First-principles data

| Formula | Case | Method | Remark | Mean QTAIM charge of the cations in cation plane 7 [e] | Mean QTAIM charge of the cations in cation plane 8 [e] |
|---|---|---|---|---|---|
| a shorted capacitor of polar (Pca21) Hf0.5Zr0.5O2 (001) between Ti-ended TiN(111) electrodes | 8 cation planes thick, ordered alloy, rock-salt TiN strained to fit the film, abrupt single-domain model, polarization counted from cubic fluorite, polarized from bottom to top, with one O vacancy between cation planes 2 and 3 from the bottom, on a site that is threefold in the bulk, one per 79 Å², neutral cell, planes counted from the interface that the polarization points away from | r2SCAN+rVV10 | not checked against measurements; the film became distorted at an interface | 2.54 | 1.96 |
| ferroelectric o-phase (Pca21) HfO2 (001) layer between two grounded Ti-terminated TiC (111) contacts | t = 8 cation layers, B1 TiC strain-matched to the film, abrupt monodomain model, P = 0 for cubic fluorite, P pointing from the first layer to the last | r2SCAN+rVV10 | not checked against measurements; the film became distorted at an interface | 2.51 | 1.91 |
| Mo(110)/w-Al0.67Sc0.33N(0001)/Mo(110) capacitor in short circuit | 8 cation planes thick, ordered alloy with zigzag chains of the rarer cation, bcc Mo strained to fit the film, single domain, with Ti in place of the metal of the electrode's first plane at its top interface, polarized away from the top interface, planes counted from the interface that the polarization points away from | r2SCAN+rVV10 | not checked against measurements | 2.22 | 2.02 |